Q: What does r2SCAN give for orthorhombic Ga4CoCa (Pmma, no. 51)?
A: The density of states within about 0.4 eV of the Fermi level is 0.315 states/eV per atom.

Q: What does r2SCAN give for monoclinic PdNiCo8Fe3 (Cm, no. 8)?
A: The density of states within about 0.4 eV of the Fermi level is 0.750 states/eV per atom, the spin polarisation near the Fermi level is -65.96 % and the largest spin moment on one atom is 2.946 μB.

Task: estimate the r2SCAN+D3(BJ) result for Pt3SSe3Te2 (Cm).
Answer: density of states within about 0.4 eV of the Fermi level 0.216 states/eV per atom

Task: estimate the r2SCAN result for Zr substituting for Nb in NbFeNi2 (I4/mmm) (1 in 9).
Answer: density of states within about 0.4 eV of the Fermi level 0.633 states/eV per atom, spin polarisation near the Fermi level -40.85 %, net spin moment of the cell 20.25 μB and largest spin moment on one atom 2.547 μB

Q: What does r2SCAN+D3(BJ)-ATM give for Ru_{Cu} in L12 Cu3Pd (Pm-3m, no. 221) (1 in 24)?
A: The density of states within about 0.4 eV of the Fermi level is 0.383 states/eV per atom, the spin polarisation near the Fermi level is -9.26 % and the largest spin moment on one atom is 1.744 μB.

Q: What does PBEsol give for Hf2Zr2S5O (Cm)?
A: The density of states within about 0.4 eV of the Fermi level is 0.381 states/eV per atom.

Q: What does WC give for tetragonal Au6Mg4CaBa (I4/mmm, no. 139)?
A: The density of states within about 0.4 eV of the Fermi level is 0.409 states/eV per atom.

Q: What does HSE06 give for Ag_{Zn} (next to 4 Ca and 4 La) in tetragonal Zn3La2Ca (P4/mmm, no. 123) (1 in 12)?
A: The density of states within about 0.4 eV of the Fermi level is 0.630 states/eV per atom.

Task: estimate the LDA result for orthorhombic AuIrV5Nb (Pmm2, no. 25).
Answer: density of states within about 0.4 eV of the Fermi level 1.125 states/eV per atom

Q: What does PBEsol give for Al_{Fe} in monoclinic NiCo8Fe (Pm, no. 6) (1 in 4)?
A: The density of states within about 0.4 eV of the Fermi level is 1.087 states/eV per atom, the spin polarisation near the Fermi level is -39.18 %, the net spin moment of the cell is 58.46 μB and the largest spin moment on one atom is 2.300 μB.

Q: What does PBEsol give for Co3Ru3Ni2Cu6 (Amm2)?
A: The density of states within about 0.4 eV of the Fermi level is 1.026 states/eV per atom, the spin polarisation near the Fermi level is -6.58 %, the largest spin moment on one atom is 1.523 μB and the energy of mixing from Co3NiCu3 and Ru3NiCu3 in the I4mm structure is 24.71 meV/atom.

Q: What does PBEsol give for Ca3Zn4 (C2/m)?
A: The density of states within about 0.4 eV of the Fermi level is 0.681 states/eV per atom.

Task: estimate the rev-vdW-DF2 result for As_{Te} (site 1 of 2) in trigonal SnHf4Se8Te2 (P3m1, no. 156) (1 in 6).
Answer: density of states within about 0.4 eV of the Fermi level 0.158 states/eV per atom

Task: estimate the PBEsol result for Co substituting for Ni in UNi4Zn (F-43m) (1 in 16).
Answer: density of states within about 0.4 eV of the Fermi level 1.296 states/eV per atom

Task: estimate the HSE06 result for tetragonal NiRhP (P4/nmm, no. 129).
Answer: density of states within about 0.4 eV of the Fermi level 0.091 states/eV per atom

Task: estimate the PBEsol result for neutral Mg_{Sn} in tetragonal SnZn2Mg3 (P4/mmm, no. 123) (54-atom cell).
Answer: density of states within about 0.4 eV of the Fermi level 0.364 states/eV per atom

Task: estimate the r2SCAN result for a neutral O interstitial in La2Ir4Sn3Sb (P-4m2) (30-atom cell).
Answer: density of states within about 0.4 eV of the Fermi level 0.417 states/eV per atom

Task: estimate the rev-vdW-DF2 result for Ba3SrPt3 (R-3).
Answer: density of states within about 0.4 eV of the Fermi level 0.495 states/eV per atom

Q: What does AM05 give for neutral C_{i} in hexagonal Ni2W (P6/mmm, no. 191) (36-atom cell) (remark: doubtful)?
A: The density of states within about 0.4 eV of the Fermi level is 0.711 states/eV per atom.

Task: estimate the HSE06+D3(BJ) result for neutral Se_{i} in monoclinic Ti2TaHfSe8 (Cm, no. 8) (36-atom cell).
Answer: density of states within about 0.4 eV of the Fermi level 0.277 states/eV per atom

Task: estimate the r2SCAN result for orthorhombic Pt13Co3 (Amm2, no. 38).
Answer: density of states within about 0.4 eV of the Fermi level 1.074 states/eV per atom, spin polarisation near the Fermi level -31.74 % and largest spin moment on one atom 2.335 μB

Task: estimate the HSE06 result for Fe substituting for Co (site 6 of 6) in Co3Pd2 (P3m1) (16.7% Fe) (remark: doubtful: the cell isn't fully relaxed).
Answer: density of states within about 0.4 eV of the Fermi level 0.366 states/eV per atom, spin polarisation near the Fermi level -37.74 %, net spin moment of the cell 15.39 μB and largest spin moment on one atom 3.441 μB

Q: What does r2SCAN give for tetragonal W5Nb2Ta (I4/mmm, no. 139)?
A: The density of states within about 0.4 eV of the Fermi level is 0.516 states/eV per atom.

Task: estimate the optPBE-vdW result for W_{Hf} in tetragonal Ni2HfSi2 (I4/mmm, no. 139) (1 in 9).
Answer: density of states within about 0.4 eV of the Fermi level 0.541 states/eV per atom